DFT results

RPBE predicts that chalcopyrite BeGeP2 (+3% uniaxial strain along [001], other dimensions held) has a strain-induced change in total energy of 7.082 meV/atom and a σ_uniaxial (tensile > 0) of 4.239 GPa. DFT (PBEsol) gives In2B2P3As (space group Pmm2, No. 25) (+0.75% biaxial strain in the (100) plane) a longest In bond length in the first coordination shell of 2.574 Å and an εzz (z normal to the (100) plane) of -0.704 %. DFT (PBEsol) gives cadmium gallium oxide (space group R3m, No. 160) (remark: without LO-TO splitting) a top zone-centre optical mode of 669 1/cm. rSCAN predicts that a sheet of WMoSeS2Te (remark: doubtful) has an ionization potential (IP) of 6.2 eV. DFT (PBEsol) predicts that RbPbI2Br (space group P4/mmm, No. 123) (at 1 GPa) has a lowest zone-centre optic mode frequency (negative when imaginary) of -30.87 1/cm. vdW-DF-cx predicts that simple cubic germanium has a calculated bandgap of 0.0 eV. PET-OMat-S (machine-learned potential) predicts that Sn3Si5 (space group Pmm2, No. 25) (remark: without LO-TO splitting) has a top zone-centre optical mode of 426 1/cm. DFT (PBE) predicts that ZrTi2TaVN5 (space group Imm2, No. 44) (-3% uniaxial strain along [001]) has a longest Ta bond length in the first coordination shell of 2.185 Å and a mean transverse strain ε_trans of 0.825 %.